Calculations on L10 FeNi (+3% biaxial strain in the (110) plane, other dimensions held) with DFT (PBEsol) yield a ⟨d_NN⟩ of 2.504 Å, a minimum distance from Ni to its nearest neighbors of 2.504 Å and a longest Ni–neighbour distance in the first coordination sphere of 2.558 Å.
With DFT-LDA, we obtain for In₄NAs₃ [#160] an a-axis length of 4.064 Å, a c of 40.32 Å, a ρ_calc of 6.030 g/cm^3, a ⟨d_NN⟩ of 2.430 Å, a minimum distance from N to its nearest neighbors of 2.138 Å and a longest N–neighbour distance in the first coordination sphere of 2.396 Å.
With RPBE, we obtain for PbSi5Ge6 [P3m1] (+2% uniaxial strain along [0001]) a V/N of 25 Å³/atom.
Calculations on BaSrFeBiO6 [F-43m] (at 4 GPa) with SevenNet-0 (machine-learned potential) (remark: not the ground state) yield a V/N of 14 Å³/atom.
As measured, Na3Sb (hexagonal, P63/mmc) has a band gap of 1.1 eV (n-type photocathode). Calculations on hexagonal Na₃Sb (-0.75% biaxial strain in the (0001) plane) with DFT (PBEsol) yield a calculated lowest direct band-gap energy E_dir of 0.455 eV.
With DFT (r2SCAN), we obtain for AlCrWC [#186] a V/N of 12 Å³/atom.
With MACE-MPA-0 (machine-learned potential), we obtain for MnY₂Se₄ [#227] a frequency of the lowest Γ-point optical mode (negative values denote imaginary frequencies) of 45.21 cm⁻¹.
Calculations on Nb₃CaBa₂O₉ [#65] with MACE-MPA-0 (machine-learned potential) yield a V/N of 14 Å³/atom.
Calculations on CdPbSe2 [P4/mmm] (at 4 GPa) with DFT (PBEsol) yield an average DOS within approximately ±0.2 eV of the Fermi level of 0.161 states/eV per atom and an average v_F of 6.835 10⁵ m/s.
Calculations on PbCsI₃ [#221] with DFT (PBEsol) yield a polycrystalline longitudinal elastic wave velocity v_l of 2.361 km s⁻¹, a polycrystalline transverse sound velocity of 1.238 km s⁻¹ and a Debye temperature Θ_D from the average sound velocity of 113.1 K.
Calculations on In₄Se₃S [#156] with DFT-LDA (remark: doubtful: it includes the strain energy of another functional's geometry) yield a ΔH_f of -0.5 eV per atom.
With MACE-MPA-0 (machine-learned potential), we obtain for ZnCdCaS₃ [#156] a V/N of 26 Å³/atom.